rev-vdW-DF2 gives CF3 adsorbed on Ir(111) a shortest adsorbate-to-substrate C–Ir bond distance of 2.08 angstrom and a F–C bond length in the adsorbate of 1.37 angstrom.